Al2Ga2P3As [Pm, #6], +1.6% [100] uniaxial strain, lateral dimensions fixed by LDA → average electron effective mass 0.25 mₑ
BaPbZr2O6 [Pmm2, #25] by PBE → average electron effective mass 0.70 mₑ
Pb2SnTiO6 [P21/c, #14] by PBE (remark: doubtful) → average electron effective mass 0.69 mₑ
In2Al3BN6 [P3m1, #156] by optB88-vdW (remark: doubtful: the gap is so narrow that the bands may be inverted) → average electron effective mass 0.21 mₑ
Ga4AlAs5 [Imm2], -0.75% uniaxial strain along [100] by PBE+D3 → average electron effective mass 0.04 mₑ
LiH2OBr [Cmcm] by PBEsol → average electron effective mass 0.37 mₑ
Ag5Cl3I2 [Immm], +3% biaxial strain in the (001) plane, other dimensions held by PBEsol → average electron effective mass 0.20 mₑ
GeSi2N4 [P21/m, #11], +2% uniaxial strain parallel to [010] by PBEsol (remark: doubtful) → average electron effective mass 0.43 mₑ
HfTi3O8 [C2/m], +1.6% uniaxial strain along [001] by PBE (remark: doubtful) → average electron effective mass 0.97 mₑ
LuScSi2O7 [C2, #5], (001) plane strained biaxially by +3% by vdW-DF-cx (remark: doubtful) → average electron effective mass 1.21 mₑ
Ga3AlP3Sb [Pmm2, #25], keeping the Ga3AlAs3Sb lattice by r2SCAN → average electron effective mass 0.09 mₑ
BeBrCl [Pbam, #55] by r2SCAN+rVV10 → average electron effective mass 0.56 mₑ
Ga2YB3N6 [P3m1] by WC → average electron effective mass 1.82 mₑ
Pb6CdZnSe8 [P2/m] by PBE → average electron effective mass 0.13 mₑ
WSe3 [P-421m] by PBE → average electron effective mass 2.06 mₑ
Ga4TeSeS2, two-dimensional structure, biaxially strained in plane by +1% by r2SCAN+D3(BJ) → average electron effective mass 0.21 mₑ